Crystal	Space group	Functional	Result
monoclinic La$_{6}$AlTe$_{5}$ (lanthanum aluminum telluride)	C2/m	r2SCAN+rVV10	per-atom electron population of the occupied Te(5s) states 1.6; centroid of the occupied Te 5s PDOS (E$_{F}$ = 0) -12.05 eV; per-atom electron population of the occupied Te(5p) states 4.4; centroid of the occupied Te 5p PDOS (E$_{F}$ = 0) -3.78 eV
tetragonal intermetallic La$_{2}$YMgCo	P4/mmm	DFT-r2SCAN	reflectivity (450 nm) 50 %; reflectivity (550 nm) 52 %; reflectivity (633 nm) 58 %; reflectivity (650 nm) 59 %